Calculated properties

According to DFT (LDA), neutral antisite Al on the Ga sublattice (Al$_{\mathrm{Ga}}$) (site 1 of 3) in ordered In$_{0.2}$Ga$_{0.6}$Al$_{0.2}$Sb in No. 1 (30-site supercell) has a theoretical energy separation between the highest filled and lowest empty states of 0.116 eV.